Simulation summary

When the S-Sn pair (S_O–Sn_Zn) in wurtzite ZnO (space group P6_3mc) (charge state +2) is calculated with DFT-r2SCAN, the q_Bader(Zn) for one atom 6.2 Å from the defect center is 1.24 e.

We ran DFT-r2SCAN on a vacancy on the Ga sublattice (V_Ga) in InGaZnO4 (space group P2/m) (Ga and Zn ordered in rows, charge -3, atom: Zn with 5 O at 1.96 to 2.09 Å, 3.0 Å from the defect) and found that its ground-state Bader charge of Zn is 1.34 e and its shift in the QTAIM atomic charge of Zn from its value in the defect-free crystal is 0.01 e.